Calculated properties

Calculations on HgB2C8N8 in P-3m1 with r²SCAN+D3(BJ) yield a lowest optical phonon at the zone centre (negative if imaginary) of 16.51 cm⁻¹.
With optB88-vdW, we obtain for half-Heusler IrTiAs in F-43m a lowest optical phonon at the zone centre (negative if imaginary) of 198.6 cm⁻¹.
With r2SCAN, we obtain for Ni2B in I4/mcm (3 GPa) a lowest optical phonon at the zone centre (negative if imaginary) of 164.8 cm⁻¹.
With rev-vdW-DF2, we obtain for RuPSe in P21/c a lowest optical phonon at the zone centre (negative if imaginary) of 131.8 cm⁻¹.